A (100)-oriented surface of ThCuPO (P4/nmm) (7.7 Å thick) was studied in r2SCAN, where its electron affinity equals 3.04 eV. A Sb dopant on a Ge site (SbGe) in AgCuHgGeTe4 (I-4) (1 in every 4 substituted) was studied in r2SCAN, where its substitution energy equals 0.62 eV. A (100)-oriented surface of GaAl2AsSb2 (I-4m2) (8.5 Å thick) was studied in r2SCAN+D3(BJ)-ATM, where its surface energy equals 0.75 J/m². A neutral In vacancy defect (VIn) (site 1 of 2) in CsInF3 (R-3) (periodic cell with 30 atoms) was studied in HSE06, where its computed widest gap near the Fermi level equals 2.345 eV and its computed gap between filled and empty levels equals 0.000 eV. A (100)-oriented surface of CdHg2Zn2Se5 (I-4m2) (8.3 Å thick) was studied in PBEsol, where its ionization energy equals 5.40 eV. Within HSE06, a (100)-oriented surface of ZrNbNiSi2 (C2/m) (8.7 Å thick) (remark: doubtful: it includes the strain energy of another functional's geometry) is found to have a surface energy of 2.74 J/m². Within HSE06, HfTi2VO8 (Cm) (remark: doubtful) is found to have a computed widest gap near the Fermi level of 2.704 eV. A neutral Sb vacancy defect (VSb) (5-fold site) in BaAg3Sb2 (P-1) (periodic cell with 24 atoms) was studied in PBEsol, where its density of states within about 0.4 eV of the Fermi level equals 0.280 states/eV per atom. HfNbWC3 (P3m1) was studied in PET-MAD-S 1.6 (machine-learned potential), where its lowest optical phonon at the zone centre (negative if imaginary) equals 92.94 cm⁻¹. A Si dopant on a Pd site (SiPd) in B2 PdCu (1 in every 16 substituted) was studied in HSE06, where its substitution energy equals -0.47 eV. Within r2SCAN, TiWCo8Al2 (P3m1) is found to have a lattice constant a of 4.707 Å and a lattice constant c of 7.599 Å. A Si dopant on a Sb site (SiSb) in Na4Ag2PSb (Amm2) (1 in every 4 substituted) was studied in TM, where its computed widest gap near the Fermi level equals 0.236 eV and its computed gap between filled and empty levels equals 0.000 eV.